formula  symmetry  system  method  remark  result
NiAgSbS3  P2_12_12_1  interstitial S, in the growth that favours it most  r²SCAN with HSE06 band edges  further charges may be stable  formation energy at the VBM for charge state 0 1.45 eV
BaSr2O3  P-3m1  O vacancy, site 2d at 1/3 2/3 0.82, in the growth that favours it most  r²SCAN with HSE06 band edges  further charges may be stable  formation energy with the Fermi level at midgap -1.05 eV
rhombohedral boron monosulfide  -  (0001) surface plane, S termination above B  r²SCAN+rVV10  -  surface energy per unit area 0.16 J m⁻²
wurtzite AlN  P63mc  Ge on Al's site next to Y on Al's site  DFT-HSE06  the host may rearrange around Ge_Al–Y_Al(-2); some electrons of Ge_Al–Y_Al(-2) may be the host's own; a lower state of Ge_Al–Y_Al(-2) may be missing  total magnetization for charge state q = -2 1 μ_B